Computed values

At the r²SCAN level, Rb$_{2}$NpSi$_{3}$O$_{9}$ (P6$_{3}$/m, No. 176) shows a Np-site μ$_{spin}$ magnitude (incl. SOC) of 2.49 μ_B and a total m$_{s}$ (with SOC) of 2.87 μB per formula unit.